DFT results

| crystal | space group | case | method | result | measured |
|---|---|---|---|---|---|
| rocksalt zinc oxide | - | -1% biaxial strain parallel to (111) | GGA-PBE | lowest optical phonon frequency at Γ (imaginary shown as negative) 219.7 cm^-1; average ε_∞ 5.479 | unstrained ZnO (wurtzite, P63mc): electronic permittivity = 3.75 |
| ZnHf4Si | No. 97 | uniaxially strained by -1% along [110] | GGA-PBE | average strain perpendicular to the loading direction 0.311 % | - |
| SnGeS2Se2 | - | ultrathin sheet | MS2 | electron affinity χ 5.59 eV | - |
| Ge2VSbTe5 | No. 156 | -1.6% biaxial strain parallel to (0001) | revPBE | calculated energy band gap 0.00 eV | - |
| Cd2SeTe | No. 156 | -0.8% biaxial strain parallel to (0001) | LDA | calculated energy band gap 0.00 eV | - |
| nevskite (bismuth monoselenide) | - | +0.5% biaxial strain parallel to (0001) | PBE+D3(BJ) | calculated energy band gap 0.00 eV | - |
| AlInSb2 | No. 115 | - | mBJ | calculated energy band gap 1.19 eV | - |
| PtNiSi2 | Pmn21 | - | GGA-PBEsol | longest Si–neighbour distance in the first coordination sphere 2.735 Å | - |
| sodium selenide (Na2Se) | No. 194 | pressure: 0.5 GPa | GGA-PBE | average electron effective mass 0.17 m_e | - |
| TiHfN2 | No. 12 | - | MACE-MPA-0 (machine-learned potential) | bulk modulus 256 GPa | - |
| ZrSi3O8 | No. 143 | pressure: 1.5 GPa | r²SCAN | lattice constant a 5.135 Å; lattice parameter c 9.134 Å; density 2.417 g/cm^3; ⟨d_NN⟩ 1.637 Å | - |
| CrCuBa2F8 | No. 69 | -0.75% biaxial strain parallel to (100) | PET-OMat-S (machine-learned potential) | E_strain 0.586 meV atom⁻¹; average in-plane stress (σ_xx + σ_yy)/2 (tensile > 0) -0.707 GPa | - |